compound & symmetry & case & theory & result \\
\hline
ordered Cd$_{0.2}$Hg$_{0.8}$Se$_{0.6}$S$_{0.2}$Te$_{0.2}$ & C222$_1$ & - & HSE06 hybrid DFT & V/N 29.7 Å3/atom \\
Ti2CuAl & Pmmm & at 8 GPa & DFT-LDA & electronic density of states near the Fermi level (within about 0.2 eV) 0.838 states/eV per atom \\
MgS & F-43m & - & HSE06 hybrid DFT & calculated direct gap E$_g$,dir 4.524 eV \\
hexagonal hafnium diboride & - & +2% uniaxial strain along [1-100] & DFT (PBEsol) & electronic density of states near the Fermi level (within about 0.2 eV) 0.108 states/eV per atom; total energy per atom referenced to zero strain 6.515 meV per atom; stress along the uniaxial loading direction (positive for tension) 10.92 GPa \\
Sc3AlO & Pm-3m & - & MACE-MPA-0 (machine-learned potential) & frequency of the lowest Γ-point optical mode (negative values denote imaginary frequencies) 147.6 1/cm \\
fluorite-type PtSn2 & Fm-3m & -0.75% biaxial strain in the (111) plane & PET-OMat-S (machine-learned potential) & total energy per atom referenced to zero strain 0.170 meV per atom; ⟨σ$_∥$⟩ (tension positive) -0.179 GPa \\
Cu$_2$Sb$_2$O$_2$SSe & P4mm & - & HSE06+D3(BJ) & calculated energy gap 0.91 eV \\
CoAg & R$\bar{3}$m & - & r2SCAN-L & electronic density of states near the Fermi level (within about 0.2 eV) 0.644 states/eV per atom; Fermi velocity averaged over the Fermi surface 4.753 10⁵ m/s; spin polarization near the Fermi level -57.40 %; largest local spin magnetic moment μ$_{spin}$ 1.840 Bohr magnetons \\